NbRhP (Pnma): calculated and measured properties

### Band gap
| source | value | notes |
|---|---|---|
| DFT (PBE) | 0.00 eV | calculated |
| r2SCANh | 0.00 eV | calculated |
| DFT (PBEsol) | 0.00 eV | calculated |
| HSE06 hybrid DFT | 0.00 eV | calculated |
| optB86b-vdW | 0.00 eV | calculated |
| BEEF-vdW | 0.00 eV | calculated |
| DFT-LDA | 0.00 eV | calculated |
| r2SCAN+rVV10 | 0.00 eV | calculated |
| r2SCAN meta-GGA | 0.00 eV | calculated |
| measured | 0 eV | C37 (Co2Si type), a metal, no gap |

### Superconducting temperature
| source | value | notes |
|---|---|---|
| anisotropic Eliashberg theory in PBEsol | 7.6 K | calculated |
| isotropic Eliashberg theory in PBEsol | 7.6 K | calculated |
| measured | 4.08 K | C37 (Co2Si type) |